According to DD-RSH-CAM, Pt on Si's site in zinc-blende GeSi (space group F-43m) has a d$_{NN}$(Pt–Ge) at q = +1 of 2.43 Å, an off-centre displacement of the Pt atom at charge +1 of 0.03 Å, a d$_{NN}$(Pt–Ge) at q = 0 of 2.37 Å, an off-centre displacement of the Pt atom at charge 0 of 0.21 Å, a d$_{NN}$(Pt–Ge) at q = -1 of 2.37 Å and an off-centre displacement of the Pt atom at charge -1 of 0.19 Å.